DFT results

According to PET-MAD-S 1.6 (machine-learned potential), Y4P3Sb in Cmmm has a K0 of 76 GPa.
According to PET-OMat-S (machine-learned potential), Cd₃Y₃PtCu₂ in No. 189 has a Hill-averaged shear modulus GH of 26.95 GPa, a polycrystalline Young's modulus (Hill) of 72.37 GPa, a c11 of 114.9 GPa, a c12 of 56.85 GPa, a c13 of 66.45 GPa and a c33 of 86.49 GPa.
According to r2SCAN, the (112̄0) surface of MgYPd₄Sn₂ in No. 166 (6.9 Å film) has an E_vac − EF of 4.05 eV.
At the HSE06 level, the (11-20) surface of HgZn4S2Te3 in R3m (6.2 Å film) shows an ionization potential of 5.88 eV.
According to rMS-RPBEl, the (101) surface of Hf₂CN in No. 141 (8.1 Å film) (remark: doubtful: it includes the strain energy of another functional's geometry) has a surface energy σ of 2.18 J/m².
According to TASK, a freestanding sheet of HfTeHI in No. 160 (2 layers) has a mh* (harmonic average over directions) of 0.613 m_e.
At the r2SCAN+SOC level, PdSe in P42/mmc (remark: doubtful: it includes the strain energy of another functional's geometry) shows an enthalpy of formation of -0.35 eV/atom.
According to r2SCAN+D3(BJ), ruthenium(III) iodide (RuI₃) in No. 162 has an average DOS within approximately ±0.4 eV of the Fermi level of 0.856 states/eV per atom, a spin polarisation near the Fermi level of -51.82 % and a maximum site-projected spin moment of 0.638 Bohr magnetons.
At the r2SCAN level, Ga substituting for In in rock-salt InN in Fm-3m (1 in 16) shows a calculated width of the largest electronic gap close to EF of 0.348 eV and a calculated energy of the lowest unoccupied state relative to the highest occupied state of 0.348 eV. Experimentally, undoped InN (wurtzite, P63mc) has a band gap of 0.69 eV (0 K).
According to MACE-MPA-0 (machine-learned potential), S incorporated on the N sublattice (SN) in Sc₄InGaN₂ in No. 187 (1 in 8) has a substitution energy E_sub of 0.85 eV.
At the r2SCAN level, C incorporated on the O sublattice (CO) (site 3 of 3) in KBa₃Nb₄O₁₂ in No. 123 (1 in 24) shows an a-axis lattice constant of 5.784 Å, a cell parameter along the c axis of 8.154 Å, an average bond length at the dopant site (2 nearest neighbors) of 1.983 Å and a ΔV/V (per-atom volumes) of 0.763 %.
According to MS1, a neutral Zn-on-Y antisite defect (ZnY) in YNi₂Zn₃ in No. 191 (36-atom cell) has an average DOS within approximately ±0.4 eV of the Fermi level of 0.584 states/eV per atom.
At the SOGGA11 level, ScCoPt₂ in No. 123 shows a cell volume per atom of 15.2 A^3/atom.
According to MEAM (force field), Ni5Cu4 in I4/mmm has a K0 of 167 GPa.
At the vdW-DF2 level, Ca3AuIn3Ge2 in P-62m shows an average DOS within approximately ±0.2 eV of the Fermi level of 0.223 states/eV per atom.
According to HSE06, the (110) surface of TaWSi4 in P4/mmm (4.6 Å film) has an E_vac − EF of 4.46 eV.